DFT results

At the HSE06 (partly with r²SCAN force constants) + T-matrix and Boltzmann transport level, Au on Sn's site in rutile SnO2 in P42/mnm (charge +1, no free-carrier scattering, averaged over directions) (remark: the same calculation in r2SCAN missed its lab check on dopants that give free carriers; the defect's scattering is probably a little low) shows a threshold defect concentration (lowering the lattice thermal conductivity at 300 K by 10%) of 6.2e+19 cm⁻³ and a threshold defect concentration (lowering the lattice thermal conductivity at 300 K by 50%) of 8.7e+20 cm⁻³.
At the r²SCAN with spin–orbit coupling level, rhombohedral Cu4NaSb2 in R-3m (r2SCAN-optimized geometry) shows a mean Fermi velocity of 8.18 ×10⁵ m/s.